Computed values

Calculations on a Re_Ga center in InGaZnO₄ (indium gallium zinc oxide) (P2/m, #10) (Ga and Zn ordered in rows, charge +3, spin 1/2, about Cs symmetry, nucleus: In with 6 O at 2.11 to 2.36 Å, 3.72 Å from the atom with the most spin, mean of 2 alike) with DD-PBE0 on HSE06 geometries yield an atomic spin population (Voronoi partitioning) of 0.001 electrons. Calculations on MoSi₂ (molybdenum silicide) (I4/mmm, #139) (C11b structure, under a constant hydrostatic tension of 2 GPa, in tension along [100], other stresses relaxed, stress and strain counted from the hydrostatic state) with r2SCAN meta-GGA yield a lowest vibrational frequency of a small supercell strained 10% in tension (rigid translations removed, imaginary shown as negative) of 3.70 THz and a lowest vibrational frequency of a small supercell strained 12.5% in tension (rigid translations removed, imaginary shown as negative) of 2.68 THz. With PBE0-D3(BJ)//ωB97X-D3(BJ), we obtain for the removal of one fluorine atom from an isolated GeF₄ molecule to leave GeF₃ (remark: not checked against measurements) a BDE at 0 K of 5.08 eV. Calculations on the Pd adatom on a Fe₂P-type Pd₂Si(112̄1) surface terminated by both Pd and Si atoms (top atoms shifted to the lowest form found in the cut's own cell) with DFT (PBEsol) (remark: not checked against measurements; the crystal distorts easily, so it may depend on the cell) yield an E_f,eff (300 °C, stoichiometric bulk reference) of 0.96 eV. Calculations on the aqueous Ge(OH)₃-H + OH⁻ reaction (Ge-H bond broken) (3 further explicit waters, etchant at 1 mol/L, associative path) with LC-ωPBE-D3(BJ)/SMD//B3LYP-D4 (remark: this method missed its lab check) yield a ΔG of the product complex vs. separated reactants (25 °C) of -6.6 kJ/mol. Calculations on the gas-phase dissociation SF3Cl⁺ (in loosely held pieces) → SF2Cl + F⁺ with ωB97M-V//ωB97X-D3(BJ) (remark: not checked against measurements) yield a D(0 K) of 10.86 eV. Calculations on vacancy-compensated Be-doped Hf₀.₅Zr₀.₅O₂ (monoclinic, P21/c) with 3.12% Be on cation sites and 1.56% vacancies on O sites (clamped to the polar phase's (001) plane at -2% biaxial strain, in its own lowest orientation, one quasi-random Zr16Hf15BeO63 cell) with r2SCAN+rVV10 yield a mass per unit volume of 7.973 g cm⁻³ and an effective polar vibrational mode frequency of 365 cm⁻¹. Calculations on a Sc_Ag center in Ag (Fm3̄m, #225) with DFT (PBEsol) (remark: this method missed its lab check) yield a formation energy change ΔE_form for a -1.5% hydrostatic change in cell volume of 42 meV, a formation energy change ΔE_form for a +1.5% hydrostatic change in cell volume of -40 meV, a formation energy shift under -2% in-plane biaxial strain on (111) of 67 meV, a formation energy shift under +2% in-plane biaxial strain on (111) of -45 meV, a change in defect formation energy at -1% strain under uniaxial stress along [100] of 5 meV and a change in defect formation energy at +1% strain under uniaxial stress along [100] of -5 meV. Calculations on the Si_Al–V_Al pair in α-Al₂O₃ (charge +1, spin 3/2, about C3 symmetry, nucleus: Al with 6 O at 1.82 to 2.00 Å, 1.93 Å from the atom with the most spin, mean of 3 alike) with PBEsol on HSE06 geometries (remark: the ground state is unsure; the isotropic part lacks core polarization) yield an isotropic component of the aluminum-27 hyperfine interaction of -6.55 MHz and a b(²⁷Al) = (A_∥ − A_iso)/2 of 0.30 MHz. Calculations on polar orthorhombic (Pca21) Hf0.5Zr0.5O2 with Ge on 6.25% of the cation sites and uncompensated vacancies on 1.56% of the O sites (stress-free, one quasi-random Hf15Zr15Ge2O63 cell, uniform polarization reversal through the tetragonal structure) with r2SCAN+rVV10 (remark: the tetragonal structure is distorted) yield a transition-state cell volume normalised by the number of cation sites of 33.63 Å³ and a theoretical band gap E_g (at the transition state) of 3.41 eV. With ωB97M-V//PBE0-D3(BJ), we obtain for the gas-phase reaction SiBr3Cl → SiBr2Cl + Br a reaction enthalpy Δ_rH at T = 298 K of 367.5 kJ/mol. Calculations on Si substituting for Ni at the Σ3 (112)[1-10] symmetric tilt grain boundary in CsCl-type NiAl (one solute atom per 0.80 nm²) with r2SCAN meta-GGA (remark: not checked against measurements) yield a min E_seg vs. substitutional solute in bulk NiAl (E_seg < 0: segregation favored) of -0.60 eV.